Computed values

| compound | space group | theory | density of states within about 0.4 eV of the Fermi level [states/eV per atom] |
|---|---|---|---|
| Cu4GaTe5 | Cm, monoclinic | r²SCAN | 0.517 |